Simulation summary

second transition state in the aqueous cleavage of the Si-Si bond of SiF3-SiH2BH3⁻ (a cluster model of boron-doped silicon) by OH⁻, 3 further explicit waters, etchant at 1 mol/L, associative path; at this point: Si-Si breaks and H transfer
functional: B3LYP-D4/C-PCM
remark: continuum solvation is poor at so high a charge
distance between the central Si and the leaving Si: 3.221 angstrom
imag. freq. (abs. value): 382 1/cm

the second intermediate in the aqueous cleavage of the Si-Si bond of Si(SiH3)(OH)2-SiH3 (a cluster model of silicon) by F⁻, 2 further explicit waters, etchant at 1 mol/L, associative path; at this point: with the bond broken and a new group on the center
functional: B3LYP-D4/C-PCM
distance between the central Si and the leaving Si: 4.133 angstrom
Si-F bond length (entering group): 1.637 angstrom
new bond–leaving group bond angle: 106 deg